Calculated properties

InAl3O6 (Cm) | HSE06@PBE | calculated band gap: 5.04 eV
V$_{6}$PtPd (P4/mmm), -0.5% biaxial strain in the (001) plane | PBE | DOS near E$_{F}$ (about ±0.2 eV): 1.256 states/eV per atom | energy difference ΔE with respect to the unstrained lattice: 0.384 meV/atom | mean in-plane normal stress in the tension-positive convention: -0.902 GPa
In$_{3}$PAsSb (Cm) | r²SCAN | formation enthalpy: -0.31 eV/atom
Li$_{2}$GeMoO$_{6}$ (R$\bar{3}$) | optB88-vdW | electron band mass: 0.99 m_e
CaIrS$_{2}$O (Cmcm), at 7.5 GPa | r²SCAN | distance from Ir to its farthest first-shell neighbor: 2.322 Å | relative change in volume ΔV/V$_{0}$: -6.783 %
Bi2SeTe2 (R-3m) | HSEsol | calculated band gap: 0.33 eV; vs observed: band gap = 0.3 eV (n-type)
ZnP$_{2}$O$_{6}$ (Cc), +2% uniaxial strain along [100] | HSE06@PBE | calculated band gap: 6.83 eV
Rb2PbCdCl6 (P4/mmm) | PW91 | calculated minimum vertical band gap: 2.428 eV
NiCu$_{2}$Al (R$\bar{3}$m) | EAM (force field) | cell volume per atom: 12.8 Å3/atom
Ba$_{2}$InVO$_{6}$ (P4/mmm) | PET-OMAD-S (machine-learned potential) (remark: without LO-TO splitting) | ω$_{max}$(Γ): 735 1/cm
ScCu$_{2}$GaO$_{4}$ (P312) | MACE-MPA-0 (machine-learned potential) | v$_{t}$ (polycrystal): 3.027 km/s | θ$_{D}$^el: 438.0 K
PbSnBi$_{2}$ (P3m1) | MS2 (remark: doubtful) | mean magnitude of the group velocity on the Fermi surface: 5.946 10⁵ m/s
GaAl$_{2}$As$_{3}$ (P3m1), -2% biaxial strain in the (11-20) plane | PBEsol | calculated band gap: 0.99 eV
NiCuAl$_{3}$ (P$\bar{3}$m1), on the lattice of PtCuAl3 | PBE | ⟨d$_{NN}$⟩: 2.511 Å | mean bond length between the Ni site and its 11 nearest neighbours: 2.648 Å
AuAg (Pm$\bar{3}$m) | vdW-DF | DOS near E$_{F}$ (about ±0.2 eV): 0.268 states/eV per atom
ε-Fe, +1% biaxial strain in the (0001) plane | PBEsol | DOS near E$_{F}$ (about ±0.2 eV): 1.218 states/eV per atom | mean magnitude of the group velocity on the Fermi surface: 3.694 10⁵ m/s | energy difference ΔE with respect to the unstrained lattice: 4.059 meV/atom | mean in-plane normal stress in the tension-positive convention: 6.599 GPa
Hf3ZrO8 (Pmm2), -0.5% uniaxial strain along [001] | PBEsol | electron band mass: 0.77 m_e
Al2YLuO6 (P4/mmm) | PBEsol | cell volume per atom: 9.8 Å3/atom
Zn$_{2}$InPO$_{2}$ (I4/mmm) | MACE-MPA-0 (machine-learned potential) | formation enthalpy: -0.79 eV/atom
MnTe (P6$_{3}$/mmc) | MS2 (remark: not the ground state) | net magnetic moment μ: 2.06 μB/atom
CrMoC2 (R-3m) | SevenNet-l3i5 (machine-learned potential) | formation enthalpy: 0.16 eV/atom
NaMnO$_{2}$ (P$\bar{1}$), -3.6% biaxial strain in the (001) plane | PBEsol | lattice constant a: 2.728 Å | b-axis lattice constant: 3.068 Å | lattice constant c: 5.625 Å | mass density: 4.482 g/cc | ⟨d$_{NN}$⟩: 1.996 Å | minimum first-shell coordination distance d$_{min}$ of Na: 2.319 Å; vs observed: unstrained NaMnO2 (β, Pmmn): density = 4.2 g/cm³
PbCdS$_{2}$ (P3m1) | LDA | calculated minimum vertical band gap: 1.302 eV
Mn$_{3}$Co$_{3}$Pt$_{2}$ (P4mm), -2.4% uniaxial strain along [110] | PBE (remark: not the ground state) | cell volume per atom: 13.2 Å3/atom
Sb$_{2}$Sr$_{2}$CaFe$_{2}$O$_{8}$ (I4/mmm) | HSE06 | calculated band gap: 0.00 eV
SnSiO4 (I41/a) | HSE06@PBE | calculated minimum vertical band gap: 3.503 eV
WO3 (Pm-3m) | PBEsol | calculated minimum vertical band gap: 1.617 eV; vs observed: WO3 (P21/c): smallest direct gap = 3.5 eV (direct optical gap, photoelectrochemical)
NbMoN$_{2}$ (P$\bar{6}$m2) | PBE | DOS near E$_{F}$ (about ±0.2 eV): 0.434 states/eV per atom | mean magnitude of the group velocity on the Fermi surface: 4.057 10⁵ m/s
ordered Ge$_{0.5}$Si$_{0.5}$O$_{2}$ (C2), +4.5% uniaxial strain along [001], other dimensions held | GLLB-SC (remark: doubtful) | hole eff. mass (directional harmonic avg.): 4.495 m_e
In$_{2}$Ga$_{6}$Te$_{3}$Se$_{5}$ (P3m1), at 1 GPa | r2SCAN+D3(BJ) | cell volume per atom: 27.0 Å3/atom
Cs$_{3}$Cl$_{2}$Br (Immm) | PBE | calculated minimum vertical band gap: 4.478 eV
InGaPSb (R3m), +0.75% uniaxial strain along [0001] | SevenNet-l3i5 (machine-learned potential) | energy difference ΔE with respect to the unstrained lattice: 0.296 meV/atom | stress along the uniaxial loading direction (positive for tension): 0.452 GPa